Within PBEsol, Sr4MnO6 in R-3c is found to have a K0 of 103 GPa. K7AsTeS in P6_3mc was studied in r2SCAN+rVV10, where its K0 equals 16 GPa. KScO2 in R-3m was studied in PBEsol, where its K0 equals 107 GPa. AgAsSe2 in C2/c was studied in r2SCAN+rVV10, where its K0 equals 28 GPa.